Simulation summary

According to DD-r²SCANH, monoclinic K4Pr2S4Se3 (space group P2) (remark: 4f levels left out) has a DD-r²SCANH Eg(min. direct) − Eg(fundamental) of 0.28 eV. At the DD-r²SCANH with spin-orbit coupling level, rhombohedral AlF6Ga (space group R32) shows a DD-r²SCANH Eg(min. direct) − Eg(fundamental) of 0.00 eV. At the DD-r²SCANH with spin-orbit coupling level, HgZnBe2Te4 (space group I-4) shows a DD-r²SCANH Eg(min. direct) − Eg(fundamental) of 0.11 eV. According to DD-r²SCANH with spin-orbit coupling, monoclinic In3MgP5Sn (space group Cm) has a DD-r²SCANH Eg(min. direct) − Eg(fundamental) of 0.00 eV. According to DD-r²SCANH with spin-orbit coupling, stannite Cu2SiTe4Zn has a DD-r²SCANH Eg(min. direct) − Eg(fundamental) of 0.11 eV. According to DD-r²SCANH, VOF3 (space group R-3) has a DD-r²SCANH Eg(min. direct) − Eg(fundamental) of 0.00 eV. At the DD-r²SCANH with spin-orbit coupling level, CuAlSi2As4 (space group P-42c) shows a DD-r²SCANH Eg(min. direct) − Eg(fundamental) of 0.32 eV. At the DD-r²SCANH with spin-orbit coupling level, cubic F6GaIn (space group Pn-3) shows a DD-r²SCANH Eg(min. direct) − Eg(fundamental) of 0.00 eV.